Computed values

When a B–H defect pair (B_Ga–Hᵢ) in ZB gallium arsenide (charge state +1) is calculated with r2SCAN, the average partial charge from Bader analysis of 2 arsenic atoms 3.8 Å away from the defect center is -0.65 e, the Bader charge on a single Ga atom at 4.8 Å from the defect centre is 0.66 e, the Bader charge on a single As atom at 5.0 Å from the defect centre is -0.66 e and the Bader charge on a single Ga atom at 5.3 Å from the defect centre is 0.67 e.